DFT results

## cubic TiN [Fm-3m], open step along [11-2] on the Ti-ended (111) surface, unreconstructed, one layer high, from the vicinal (243) surface with terraces 8.9 Å wide, second lowest-energy edge termination in PBEsol at midway chemical potentials, whose least coordinated atom is Ti with 2 neighbours, stoichiometric
PBEsol results
remark: such dipoles came out smaller than the few measured ones
step-induced dipole moment μ per edge repeat (μ > 0 lowers the work function): 1.019 D